Calculated properties

rutile SnO2 in P42/mnm, -2.4% biaxial strain in the (100) plane | r2SCAN-L | energy relative to the unstrained cell: 11.69 meV/atom | mean in-plane stress, positive in tension: -6.310 GPa
ordered Ba₀.₇₅Sr₀.₂₅O in Pm-3m, +1.5% shear strain between [110] and [001] | rigid-ion Morse (force field) | energy relative to the unstrained cell: 0.267 meV/atom | shear stress: 0.286 GPa
9R-BaSiO₃, -1.5% uniaxial strain along [1-100] | DFT (r2SCAN) | energy relative to the unstrained cell: 2.026 meV/atom | uniaxial stress, positive in tension: -3.692 GPa
Al₃PAsSb in C222, -3% uniaxial strain along [010], other dimensions held | DFT (r2SCAN) | energy relative to the unstrained cell: 7.499 meV/atom | uniaxial stress, positive in tension: -3.343 GPa
VFeSb in P6₃/mmc, +1.5% uniaxial strain along [1-100] | SevenNet-0 (machine-learned potential) (remark: doubtful: the cells may differ in a second way, such as a distortion that only some of them made, so their differences needn't come from the stated change) | energy relative to the unstrained cell: -5.948 meV/atom | uniaxial stress, positive in tension: -5.458 GPa
ordered FrBa₀.₅Sr₀.₅F₃ in Fm-3m, +2% biaxial strain in the (111) plane | DFT (PBEsol) | energy relative to the unstrained cell: 2.731 meV/atom | mean in-plane stress, positive in tension: 0.941 GPa
HfSiC₂ in P3m1, +1% uniaxial strain along [0001], other dimensions held | DFT (PBEsol) | energy relative to the unstrained cell: 0.824 meV/atom | uniaxial stress, positive in tension: 2.374 GPa
wurtzite BeS, -1% biaxial strain in the (0001) plane | PET-MAD-S 1.6 (machine-learned potential) | energy relative to the unstrained cell: 2.180 meV/atom | mean in-plane stress, positive in tension: -2.458 GPa
BeCdSn2SbAs3 in Cm, -3.6% biaxial strain in the (001) plane | DFT (r2SCAN) | energy relative to the unstrained cell: 20.21 meV/atom | mean in-plane stress, positive in tension: -3.545 GPa
K₄H₂ClBr in P2/m, +1.5% biaxial strain in the (001) plane | DFT (r2SCAN) | energy relative to the unstrained cell: 1.036 meV/atom | mean in-plane stress, positive in tension: 0.381 GPa
B₂PAs in P-4m2, +3% shear strain between [100] and [001] | PET-MAD-S 1.6 (machine-learned potential) | energy relative to the unstrained cell: 5.857 meV/atom | shear stress: 4.935 GPa
GeSi3 in P-4m2, -1.5% biaxial strain in the (001) plane | DFT (PBEsol) | energy relative to the unstrained cell: 4.857 meV/atom | mean in-plane stress, positive in tension: -2.526 GPa
rhombohedral perovskite KNbO₃, -2% biaxial strain in the (0001) plane | LAK | energy relative to the unstrained cell: 10.55 meV/atom | mean in-plane stress, positive in tension: -5.934 GPa
ZrTiSnS₆ in P3m1, -1% uniaxial strain along [11-20] | PET-OMAD-S+D3(BJ) (machine-learned potential) | energy relative to the unstrained cell: 0.764 meV/atom | uniaxial stress, positive in tension: -1.293 GPa
spinel CdIn2O4 in Fd-3m, +1% uniaxial strain along [001], other dimensions held | r2SCAN+D4 | energy relative to the unstrained cell: 0.815 meV/atom | uniaxial stress, positive in tension: 1.886 GPa
orthorhombic Sb₂Se₃ in Pnma, +2% uniaxial strain along [001], other dimensions held | rVV10 | energy relative to the unstrained cell: 1.570 meV/atom | uniaxial stress, positive in tension: 0.830 GPa